First-principles data

Ra2Mg(BO3)2 (R-3m) by r2SCAN with spin–orbit coupling → hole-band spin splitting 0.00 meV, k-linear spin-splitting coefficient of the valence band 0.00 eV Å, SOC-induced conduction-band spin splitting 0.00 meV, spin-splitting coefficient α for conduction electrons 0.00 eV Å
Sr2PdBi3 (Pmm2) by r2SCAN+rVV10 → reflectivity (450 nm) 47 %, reflectivity (550 nm) 47 %, reflectivity (633 nm) 46 %, reflectivity (650 nm) 46 %
C6H5AgN2O2S (P21/c) by r2SCAN+rVV10 shifted to the HSE06 gap → refractive index at 589 nm approximately along c* 1.75, refractive index at 589 nm for light polarized at 7° to a 2.12, nb(589 nm) 2.15
ZnAsF5 (C2/c) by DFT (r2SCAN) → single-crystal elastic constant C44 17.4 GPa, single-crystal elastic constant C55 35.1 GPa, single-crystal elastic constant C66 7.1 GPa, single-crystal elastic constant C15 29.0 GPa, single-crystal elastic constant C25 2.3 GPa, single-crystal elastic constant C35 5.3 GPa
Ba2CuZrSe5 (Cmc2_1) by r2SCAN+rVV10 → ρλ along the worst axis 269 ×10⁻¹⁶ Ω m²
Sc5TiN6 (C2/m) by DFT (r2SCAN) → mean atoms-in-molecules (AIM) charge on Sc 1.84 e, mean atoms-in-molecules (AIM) charge on Ti 1.98 e, mean atoms-in-molecules (AIM) charge on N -1.86 e
MnPd5Sn (P4/mmm) by r2SCAN with spin–orbit coupling → spin contribution to the magnetization 0.44 T
CrCoNi2 (I-4m2) by DFT (r2SCAN) → real part of the dielectric function at 633 nm -4.2, ε2 at 633 nm 34
MnIn2SnO6 (R3) by r2SCAN+U → DOS effective mass md* of the conduction band 0.24 mₑ, conduction band effective density of states Nc at room temperature 2.9e+18 cm^-3, energy separation to the next conduction band of the same spin 3.27 eV, hole effective mass 5.4 mₑ, hole density-of-states effective mass 6.4 mₑ, effective valence band density of states (300 K) 4e+20 cm^-3
YIrGa3 (Pm-3m) by DFT (r2SCAN) → DOS at EF with SOC 0.36 per eV per atom
ordered Rb0.5Li0.5NdMo2O8 (C2/c) by r2SCAN shifted to the HSE06 gap → nb(589 nm) 2.07, 589 nm refractive index for polarization 29° off the c-axis 2.08, refractive index at 589 nm for light polarized at 32° to a 2.11
Fe3Ni2Ir (Cmmm) by DFT (r2SCAN) → Fe 3d electron count per atom (filled states) 6.6, centroid of the occupied Fe 3d PDOS (EF = 0) -3.13 eV, Ni 3d electron count per atom (filled states) 8.8, centroid of the occupied Ni 3d PDOS (EF = 0) -2.31 eV, Ir 5d electron count per atom (filled states) 8.1, centroid of the occupied Ir 5d PDOS (EF = 0) -3.43 eV